MgZnO2 (space group Pmc21), Be on Mg's site, an ordered alloy by r²SCAN with HSE06 band edges + a polaron self-interaction correction (remark: such peaks were too low in GaN) → PL peak position for radiative electron capture by the +1 charge state 2.25 eV
alpha-Ga2O3 (space group R-3c), Co on Ga's site by r²SCAN with HSE06 band edges (remark: such peaks were too low in GaN; this method missed its lab check on levels) → PL peak position for radiative electron capture by the +1 charge state 2.43 eV
Dy2O3 (space group Ia-3), Na on Dy's site, on the 8a site with 6 O neighbours at a mean 2.28 Å by r²SCAN with HSE06 band edges + a polaron self-interaction correction (remark: such peaks were too low in GaN) → PL peak position for radiative electron capture by the -1 charge state 2.88 eV
hexagonal cadmium(II) selenide, Rh-for-Cd substitution by r²SCAN+rVV10 with HSE06 band edges (remark: such peaks were too low in GaN) → PL peak position for radiative electron capture by the +1 charge state 0.88 eV
cubic strontium titanium oxide (space group Pm-3m), Ir-for-Sr substitution by r²SCAN with HSE06 band edges (remark: a charge may not be stable; such peaks were too low in GaN) → PL peak position for radiative electron capture by the +2 charge state 1.16 eV
rhombohedral lanthanum aluminum oxide (space group R-3c), Ti-for-La substitution by r²SCAN with HSE06 band edges (remark: such peaks were too low in GaN; this method missed its lab check on levels) → photoluminescence peak energy for radiative recombination of a valence-band hole with the defect in charge state 0 1.67 eV
ceria (cerium(IV) oxide) (space group Fm-3m), P in an interstitial position by r²SCAN with HSE06 band edges (remark: a lower state may be missing; such peaks were too low in GaN) → photoluminescence peak energy for radiative recombination of a valence-band hole with the defect in charge state +1 2.13 eV
ordered inverse spinel dizinc stannate (space group P4122), Ti-for-Zn substitution, on the 4a site with 6 O neighbours at a mean 2.13 Å by r²SCAN with HSE06 band edges + a polaron self-interaction correction (remark: such peaks were too low in GaN; this method missed its lab check on levels) → photoluminescence peak energy for radiative recombination of a valence-band hole with the defect in charge state +1 1.64 eV
2H-molybdenum(IV) telluride (space group P63/mmc), Pd-for-Mo substitution by r²SCAN+rVV10 with HSE06 band edges (remark: such peaks were too low in GaN) → PL peak position for radiative electron capture by the +1 charge state 0.53 eV
YAG (yttrium aluminum garnet), Be-for-Y substitution by r²SCAN with HSE06 band edges + a polaron self-interaction correction (remark: such peaks were too low in GaN; this method missed its lab check on levels) → PL peak position for radiative electron capture by the 0 charge state 2.98 eV
GaAl3P4 (space group P-43m), C-for-Al substitution, an ordered alloy by r²SCAN with HSE06 band edges (remark: a charge may not be stable; such peaks were too low in GaN; this method missed its lab check on levels) → photoluminescence peak energy for radiative recombination of a valence-band hole with the defect in charge state 0 0.88 eV
orthorhombic antimony(III) selenide, Au-for-Sb substitution, on the 4c site with 6 Se neighbours at a mean 2.95 Å by r²SCAN+rVV10 with HSE06 band edges (remark: a charge may not be stable; such peaks were too low in GaN) → photoluminescence peak energy for radiative recombination of a valence-band hole with the defect in charge state -2 0.42 eV
rhombohedral BaTiO3 (space group R3m), Mg on Ti's site by r²SCAN with HSE06 band edges + a polaron self-interaction correction (remark: a charge may not be stable; such peaks were too low in GaN) → PL peak position for radiative electron capture by the -1 charge state 2.32 eV
stibnite Sb2S3 (space group Pnma), Ge on Sb's site, on the 4c site with 5 S neighbours at a mean 2.70 Å by r²SCAN+rVV10 with HSE06 band edges (remark: such peaks were too low in GaN; this method missed its lab check on levels) → PL peak position for radiative electron capture by the 0 charge state 0.75 eV
monoclinic arsenic(III) selenide (space group P21/c), Bi-for-Se substitution, on the 4e site with 2 As neighbours at a mean 2.45 Å by r²SCAN+rVV10 with HSE06 band edges (remark: such peaks were too low in GaN; this method missed its lab check on levels) → photoluminescence peak energy for radiative recombination of a valence-band hole with the defect in charge state -1 0.97 eV
hafnium zirconate (HfZrO4) (space group P21), Ag-for-Zr substitution, an ordered alloy by r²SCAN with HSE06 band edges (remark: such peaks were too low in GaN) → photoluminescence peak energy for radiative recombination of a valence-band hole with the defect in charge state -3 2.06 eV
MgAl2O4 spinel (space group Fd-3m), Sn on Al's site by r²SCAN with HSE06 band edges (remark: such peaks were too low in GaN; this method missed its lab check on levels) → photoluminescence peak energy for radiative recombination of a valence-band hole with the defect in charge state -1 3.73 eV
BN (space group F-43m), Bi on B's site by r²SCAN with HSE06 band edges (remark: not converged with the cell's size; an unsure finite-size correction; such peaks were too low in GaN) → PL peak position for radiative electron capture by the +2 charge state 2.55 eV
lead zirconate titanate 50/50 (Pb2ZrTiO6) (space group R3m), Rh-for-Zr substitution by r²SCAN with HSE06 band edges (remark: such peaks were too low in GaN) → photoluminescence peak energy for radiative recombination of a valence-band hole with the defect in charge state -5 2.02 eV
Ta3N5 (space group Cmcm), Ag on Ta's site, on the 8f site with 6 N neighbours at a mean 2.09 Å by r²SCAN with HSE06 band edges (remark: such peaks were too low in GaN) → PL peak position for radiative electron capture by the -1 charge state 0.90 eV
hafnium orthosilicate (HfSiO4) (space group I41/amd), vanadium-for-Hf substitution by r²SCAN with HSE06 band edges (remark: such peaks were too low in GaN; this method missed its lab check on levels) → PL peak position for radiative electron capture by the 0 charge state 3.09 eV
InAl7N8 (space group Cm), Au-for-In substitution, an ordered alloy by r²SCAN with HSE06 band edges (remark: such peaks were too low in GaN) → PL peak position for radiative electron capture by the 0 charge state 1.80 eV
tetragonal perovskite lead titanium oxide, Ir-for-Pb substitution by r²SCAN with HSE06 band edges (remark: such peaks were too low in GaN) → PL peak position for radiative electron capture by the 0 charge state 0.97 eV
C-type lanthanum(III) oxide, Ar in an interstitial position by r²SCAN with HSE06 band edges (remark: the carriers may be the host's own; a lower state may be missing; such peaks were too low in GaN) → photoluminescence peak energy for radiative recombination of a valence-band hole with the defect in charge state -1 3.58 eV
cristobalite-like germanium(IV) selenide (space group I-42d), I-for-Se substitution by r²SCAN+rVV10 with HSE06 band edges (remark: such peaks were too low in GaN; this method missed its lab check on levels) → photoluminescence peak energy for radiative recombination of a valence-band hole with the defect in charge state -1 0.92 eV
Al2SbAs (space group P-4m2), W in an interstitial position, an ordered alloy by r²SCAN+rVV10 with HSE06 band edges (remark: a lower state may be missing; such peaks were too low in GaN) → photoluminescence peak energy for radiative recombination of a valence-band hole with the defect in charge state 0 0.80 eV
ferroelectric lithium metatantalate, Au in an interstitial position by r²SCAN with HSE06 band edges (remark: a lower state may be missing; a charge may not be stable; the guest may have taken a host atom's site; such peaks were too low in GaN) → PL peak position for radiative electron capture by the +2 charge state 2.22 eV
Zn4SeS3 (space group P-43m), Si in an interstitial position, an ordered alloy by r²SCAN with HSE06 band edges (remark: a lower state may be missing; a charge may not be stable; such peaks were too low in GaN) → PL peak position for radiative electron capture by the +1 charge state 1.07 eV